The reaction O-H* + Mo(C6H6)2 → O-Mo(C6H6)(C6H6·H)* at a full inhibitor layer of bis(dimethylamino)dimethylsilane (bound by SiMe2(NMe2)2 + H* → SiC4H12N* + C2H7N; 2.1 per nm²) on a-SiO2 slab with 4.1 surface OH per nm² (in-plane cell area 1.45 nm², pressure of the gas 10 Pa) was studied in transition-state theory on HSE06-D3(BJ)//r²SCAN+rVV10 (remark: not checked against measurements; one patch of a glass that a learned potential made; the slab has a lower form; with estimated vibrations), where its decadic logarithm of the rate coefficient in s⁻¹ for reaction out of the adsorbed state at 250 °C equals -12.6.